An In atom (bonded to 5 O; 3.14 Å from the defect) at an O vacancy (charge +2; the missing O was bonded to 2 In and 1 Zn; nearest metals In at 2.4 Å, Zn at 2.6 Å, In at 2.8 Å, In at 3.0 Å and In at 3.1 Å) in amorphous In-Zn oxide (In:Zn = 2:1) was studied in r2SCAN (remark: such values missed their lab check, which had only other elements; a learned potential made the glass), where its C_Q(¹¹⁵In) equals 258 MHz and its EFG asymmetry parameter η equals 0.37.